* cesium hexafluororhenate(IV) (P-3m1, #164): AM05 (remark: doubtful: it includes the strain energy of another functional's geometry) energy of formation -2.6 eV/atom
* Sn<sub>2</sub>W<sub>5</sub>V (P-4m2, #115): revTPSS (remark: doubtful: it includes the strain energy of another functional's geometry) energy of formation 0.2 eV/atom
* strontium superoxide (C2/c, #15): r2SCAN volume 12 Å³/atom
* NbTaAl<sub>2</sub>O<sub>8</sub> (Cm, #8), (100) biaxial strain, ε = -1%: revTPSS mean electron mass 1.49 m_e